[the Bethe-Salpeter equation (on r2SCAN's bands, from HSE06's gap)] Ca(N3)2 (calcium azide) in Fddd, gap: HSE06: first optically allowed excitonic transition energy (using the HSE06 bandgap) = 4.44 eV
[the Bethe-Salpeter equation (on r2SCAN's bands, from HSE06's gap)] ordered Ge0.5Si0.5S2 in I-4, gap: HSE06: first optically allowed excitonic transition energy (using the HSE06 bandgap) = 3.31 eV
[the Bethe-Salpeter equation (on r2SCAN's bands, from HSE06's gap)] ZnCl2 (zinc dichloride) in I-42d, gap: HSE06: first optically allowed excitonic transition energy (using the HSE06 bandgap) = 4.78 eV